Calculated properties

Calculations on V₂AlC (P6₃/mmc) with r²SCAN yield a bulk modulus (uniform strain with no internal relaxation) of 218 GPa.

With r²SCAN, we obtain for TiAl3 (I4/mmm) a bulk modulus (uniform strain with no internal relaxation) of 115 GPa.

Calculations on IrO₂ (P4₂/mnm) with r²SCAN yield a bulk modulus (uniform strain with no internal relaxation) of 307 GPa.

With r²SCAN, we obtain for the amorphous form of TiB₂ (without spin) (remark: not checked against measurements; a learned potential made the glass; rough, from one cell) a bulk modulus of 210 GPa.

With r²SCAN, we obtain for the amorphous form of Ta₃₉Al₁₄N₄₇ (without spin) (remark: not checked against measurements; a learned potential made the glass; rough, from one cell) a bulk modulus of 220 GPa.

With r²SCAN, we obtain for the amorphous form of Ta₅₀N₃₂O₁₈ (without spin) (remark: not checked against measurements; a learned potential made the glass; rough, from one cell) a bulk modulus of 230 GPa.

Calculations on the amorphous form of Cu₅₀Zr₅₀ (without spin) with r²SCAN (remark: not checked against measurements; a learned potential made the glass; rough, from one cell) yield a bulk modulus of 120 GPa.

Calculations on the amorphous form of Mo₃₆Si₁₈N₄₆ (without spin) with r²SCAN (remark: not checked against measurements; a learned potential made the glass; rough, from one cell) yield a bulk modulus of 210 GPa.